First-principles data

When the reaction PtCl2(CO)* → PtCl2* + CO* on Si-terminated PtSi(011) (axes b < a < c) is calculated with r2SCAN+rVV10//rev-vdW-DF2 (remark: the same calculation in rev-vdW-DF2 missed its lab check), the reaction barrier measured from the adsorbed reactant is 1.38 eV. When Cu on Ti's site in anatase TiO2 (I41/amd) (charge -2, spin 1/2, about C2v symmetry, nucleus: O with 2 Ti at 1.83 to 1.84 Å and 1 Cu at 2.24 Å, 2.24 Å from the atom with the most spin) is calculated with hybrid DFT (HSE06), the p-projected spin magnetization within the atom's PAW sphere is 0.010 electrons. We ran scalar-relativistic r2SCAN on an isolated neutral Nb–Hg atom pair (lowest electronic state found, the interaction energy over the bare nuclei's repulsion) (remark: not checked against measurements) and found that its Coulomb screening function at an internuclear distance of 0.35 Å is 0.0813, its Coulomb screening function at an internuclear distance of 0.4 Å is 0.0640, its Coulomb screening function at an internuclear distance of 0.45 Å is 0.0503, its Coulomb screening function at an internuclear distance of 0.5 Å is 0.0398, its Coulomb screening function at an internuclear distance of 0.6 Å is 0.0261 and its Coulomb screening function at an internuclear distance of 0.7 Å is 0.0178. When an isolated neutral Cl–Se atom pair (lowest electronic state found, head-on collision, by centre-of-mass energy) is calculated with scalar-relativistic LDA (remark: not checked against measurements), the apsis of the collision at 1 eV is 1.631 Å, the apsis of the collision at 3 eV is 1.572 Å, the apsis of the collision at 10 eV is 1.442 Å, the apsis of the collision at 30 eV is 1.258 Å, the apsis of the collision at 100 eV is 1.003 Å and the apsis of the collision at 300 eV is 0.745 Å.